At the r2SCAN+U shifted to the HSE06 gap level, Zn3Ni4Sb2O12 in C2/c, #15 shows a calculated onset above band gap of 1.20 eV, an onset of direct absorption at 10 per μm of 4.56 eV, a direct absorption at 589 nm of 0.00 per μm and an efficiency of an ideal solar cell 0.5 μm thick by direct absorption of 3.2 %. At the r2SCAN+rVV10 shifted to the HSE06 gap level, Na3PrTb2Te6 in C2/m, #12 (remark: 4f levels left out) shows a calculated onset above band gap of 1.01 eV, an onset of direct absorption at 10 per μm of 2.83 eV, a direct absorption at 589 nm of 0.00 per μm and an efficiency of an ideal solar cell 0.5 μm thick by direct absorption of 5.2 %.